DFT results

Experimentally, SiO2 (phase not stated) has an electron affinity of 0.9 eV. When the (100) surface plane of stishovite (silica) (P4₂/mnm, no. 136) (14.8 Å slab) is calculated with DFT-PBE, the electron affinity is 3.97 eV.

When the (110) Cs₂MoTlF₆ surface (Fm3̄m, no. 225) (6.8 Å slab) is calculated with DFT-r2SCAN, the largest spin moment on one atom is 1.641 μB.

When In₄Al₂B₂SbAs₇ (Amm2, no. 38) is calculated with MACE-MPA-0 (machine-learned potential), the bulk modulus is 60 GPa.

When the (010) Sn₃SeTe₂ surface (C2/m, no. 12) (13.1 Å slab) is calculated with DFT-HSE06, the theoretical band gap is 0.90 eV.